DFT results

## C₂SiTi [P6₃mc, no. 186], lattice parameters set to HfSiC₂ values
GGA-PBEsol results
average nearest-neighbor distance ⟨dNN⟩: 1.983 Å
mean bond length between the Ti site and its 4 nearest neighbours: 2.078 Å